* rhombohedral AlGa<sub>4</sub>P<sub>3</sub>As<sub>2</sub> [No. 160], biaxially strained by -3% in the (10-10) plane: r2SCAN energy relative to the unstrained cell 22.12 meV/atom, mean in-plane stress, positive in tension -5.740 GPa